Computed values

| Compound | Symmetry | Case | Functional | Remark | Result |
|---|---|---|---|---|---|
| InAl7N8 | Cm, no. 8 | vanadium atom occupying an Al lattice site, ordered alloy, 4-fold N-coordinated 4b site, mean host bond length 1.90 Å, pure-element chemical potentials | rev-vdW-DF2 with HSE06 band edges | not checked against measurements | defect formation energy E^f for a mid-gap Fermi level 1.96 eV; ground-state defect charge for E_F − E_V = E_g/2 1 e |
| Al4Sb3As | P-43m, no. 215 | Pt atom occupying an Al lattice site (Pt_Al), chemically ordered alloy | DD-RSH-CAM | - | nearest-neighbour Pt–As distance, charge state -2 2.45 angstrom; displacement of Pt from the lattice site in charge state -2 0.14 angstrom |
| Si2Cl6/β-Si3N4(0001) (clean surface) | - | coverage 0.67 per nm², reacted: split into Si2Cl4 (on N and Si) and 2 × Cl (on Si), 3 Si-Cl bonds opened and 1 Si-Cl bond formed | HSE06-D3//r2SCAN+rVV10 | not checked against measurements; the surface is metastable, as it has a lower form; other products may be lower | reactive adsorption energy from the gas (negative if exothermic) -8.05 eV |
| amorphous In-Ga-O with In:Ga = 1:5 | - | O atom (bonded to 2 In and 2 Ga; 3.37 Å from the defect) at an O vacancy with one H 3.2 Å away (charge -1; as H on metal; the missing O was bonded to 3 Ga; the metals nearest to the vacant site are Ga at 1.6 Å, In at 1.8 Å, Ga at 2.1 Å, Ga at 3.1 Å and Ga at 3.4 Å) | r²SCAN | not checked against measurements; a learned potential made the glass; metals trap two of the electrons, and in HSE06 such forms are almost never as stable as charge +1; without the cell's charged background, about 0.2 eV higher per unit of positive charge; with the core hole its sign may differ | ΔE_B(O 1s, initial state) with respect to the pristine-film O average -0.24 eV; initial-state ΔBE(O 1s) vs. the same atom without the defect -0.32 eV |